Computed values

MgCdSi2P4 (I-4) / AMSET without the carriers' screening of phonons (r2SCAN's bands fitted to HSE06's, with spin-orbit coupling) / share of polar phonons in the pure crystal's scattering of electrons at 600 K 93 % / ratio of the best axis's peak power factor with electrons at 600 K by AMSET to the worst axis's at that doping 1.6 / peak power factor with electrons at 600 K by AMSET along the best axis 29.7 μW/(cm K²) / conductivity with 10¹⁹ electrons per cm³ at 600 K by AMSET 105 S/cm / mobility with 10¹⁹ electrons per cm³ at 600 K by AMSET 65 cm²/(V s)
Na3As-type Na3P / perturbation theory (r2SCAN) / electronic permittivity, as AMSET was given it 6.4